We ran PBEsol+DMFT on a Mo_W center in double perovskite Ca₂MnWO₆ (1/4 substitution) (remark: not the ground state) and found that its largest long-lived d-shell local moment in the paramagnetic state is 4.767 Bohr magnetons and its largest instantaneous d-shell moment m_inst is 4.792 Bohr magnetons.